Simulation summary

Formula & Case & Functional & Remark & Decadic logarithm of the rate coefficient in s⁻¹ for reaction out of the adsorbed state at 400 °C \\
\hline
hydroxylated m-HfO$_{2}$($\bar{1}$11) (2.3 terminal OH/nm², 2.3 bridging OH/nm²) & reaction O-H* + MoO2Cl2 → O-MoO2Cl* + HCl at a full inhibitor layer of butanethiol (bound by BuSH + OH* → C4H9S* + H2O; 3.8 per nm²), 1.31 nm² supercell, gas pressure 10 Pa & transition-state theory on optB88-vdW//r²SCAN+rVV10 & not checked against measurements; from a constrained structure, not a true saddle; the inhibitors move aside, over an unknown barrier; the products lie above the transition state; with estimated vibrations & 2.4 \\